Computed values

Compound  Space group  Case  Functional  Remark  Result
gas-phase DEA channel AlH(SiH₃) + e⁻ → AlH + SiH₃⁻  -  -  PBE0-D3(BJ)//ωB97X-D3(BJ)  not checked against measurements  thermodynamic threshold (T = 0 K) 0.36 eV
amorphous InGaZnO₄ with 6.9 OH groups/nm²  -  surface Ga atom (bonded to 5 O; 2.7 Å below the adsorbate-free surface's top heavy atom) beside intact adsorbed AlCl3, coverage 0.86 per nm²  r2SCAN on r2SCAN+rVV10 geometries  one small patch, and a learned potential made the glass; the surface is metastable, as it has a lower form; a bond of the surface opens  initial-state Bader charge of Ga (no core hole) 1.94 e; Bader charge of Ga with the core hole (hole charge included) 2.32 e
Si•(Si₂O) dangling bond near the SiO₂/Si₀.₇₅Ge₀.₂₅(001) interface with the Si₀.₇₅Ge₀.₂₅ held to the Si in-plane lattice  -  0.8 Å into the Si0.75Ge0.25 from interface 2  DFT-HSE06  one site in one model  net spin magnetic moment in charge state 0 1 μB; minimum bond length at the Si atom (Si–O bond), charge state 0 1.634 Å; IAO charge of the Si atom, charge state 0 0.55 e; Hirshfeld spin on the main spin-bearing atom, Si, q = 0 0.53 μB
acid ionization [TaO(OH)₃(H₂O)₂](aq) ⇌ H⁺(aq) + [TaO(OH)₄(H₂O)]⁻(aq)  -  -  r2SCAN-D4/SMD//B3LYP-D4 with no outer waters and a literature proton hydration energy  the same calculation in ωB97M-V/SMD missed its lab check; the method's mean absolute error on like measurements is 4.0 log units  negative base-10 logarithm of the acid dissociation constant at 25 °C 6.2
adsorbed Al atom on Al/Zr-terminated ZrAl(001) (CrB structure)  -  ideal cut  r2SCAN + transition-state theory with r2SCAN vibrations  this method missed its lab check on pure metals' adatoms; may include the magnetism of the slab's underside; no saddle was resolved above the path's highest minimum; the saddle point is unconfirmed; uses lower magnetic states in which it wasn't relaxed; this ideal face wouldn't be stable in equilibrium  log₁₀(D_∥ / cm² s⁻¹) of the defect at 300 °C, parallel to [100] -7.3
Al adatom on a freestanding GaSe monolayer  -  -  DFT-HSE06  such sites, shapes and spins missed their lab check  total spin moment, charge state +2 1 μB; minimum Al–Se distance for defect charge +2 2.52 Å; perpendicular height of the Al atom above the sheet's outermost atomic plane for q = +2 1.30 Å; Bader charge of the Al atom in charge state +2 1.48 e; total spin moment, charge state +1 0.0 μB; minimum Al–Se distance for defect charge +1 2.94 Å
NaGe6As6  C2/m  r2SCAN structure, axes b < c < a  DFT-r2SCAN  -  ρ·λ (constant-MFP model, with ρ taken as 3/Tr σ) 37.1 ×10⁻¹⁶ Ω m²
bond scission of adsorbed CCHC(C)O that gives CCHCC* and O* on ruthenium (10-11)  -  -  harmonic transition-state theory on rev-vdW-DF2  this method missed its lab check on barriers  decadic logarithm of the forward rate coefficient in s⁻¹ at 200 °C 1.1; decadic logarithm of the forward rate coefficient in s⁻¹ at 300 °C 3.1; decadic logarithm of the forward rate coefficient in s⁻¹ at 400 °C 4.6; log10 of the backward rate constant in site⁻¹ s⁻¹ at 300 °C and unit coverages -1.3